First-principles data

r2SCAN gives the 15 O atoms (those within 4 Å of the defect) at an O vacancy holding two H (charge 0; as two H on metals; the missing O was bonded to 2 In, 1 Ga and 1 Zn; nearest metals In at 2.1 Å, Zn at 2.2 Å, Ga at 2.3 Å, In at 2.6 Å and Zn at 3.0 Å) in amorphous form of InGaZnO4 (remark: not checked against measurements; a learned potential made the glass) a mean initial-state O 1s binding-energy shift (relative to the same atoms without the defect) of 0.00 eV.